DFT results

PbS in No. 62
functional: r2SCAN+rVV10
heat of formation: -0.66 eV/atom
measured: PbS (Fm-3m): formation enthalpy = -100.4 kJ/mol, or -0.5203 eV/atom (298 K)

PaSc₃Cd₄ in No. 229
functional: r²SCAN
heat of formation: -0.07 eV/atom

Sc₂NCl in No. 194
functional: r2SCAN+rVV10
heat of formation: -1.95 eV/atom

CaZnF4 in I4/mcm
functional: r²SCAN
heat of formation: -3.37 eV/atom

CoSc(BO₃)₂ in No. 155
functional: r2SCAN+rVV10
heat of formation: -2.62 eV/atom

Sr2CdCl4F2 in P-4m2
functional: r2SCAN+D3
heat of formation: -2.87 eV/atom

BaThO₃ in No. 74
functional: r2SCAN+rVV10
heat of formation: -3.67 eV/atom

ZrBe₂H₂ in No. 191
functional: r²SCAN
heat of formation: -0.32 eV/atom

Cs₂TiMoN₄ in No. 216
functional: LDA
heat of formation: -0.99 eV/atom

rock-salt TlBr
functional: r²SCAN
heat of formation: -0.97 eV/atom
measured: TlBr (Pm-3m): formation enthalpy = -41.5 kcal/mol (298 K)

BaReN3 in R3m
functional: r²SCAN
heat of formation: -0.57 eV/atom

CsPbBr3 in P63/mmc
functional: r2SCAN+rVV10
heat of formation: -1.45 eV/atom